Calculations on gadolinium yttrium gallium oxide (Gd7YGa8O24) (space group Cm, #8) with r2SCAN meta-GGA (remark: the magnetic order is undecided) yield a net moment of 0.17 μB/atom.

Calculations on Mg16SeS15 (space group I-43m, #217) with r²SCANh yield a net moment of 0.00 μB/atom.

With r2SCAN meta-GGA, we obtain for Fe2Ni3 intermetallic (space group C2/m, #12) a net moment of 1.59 μB/atom. Measurements on Fe0.4Ni0.6 (alloy, Fm-3m) find a saturation moment per atom of 1.45 μB.

With rev-vdW-DF2, we obtain for YIn2Se4 (space group R-3m) a net moment of 0.00 μB/atom.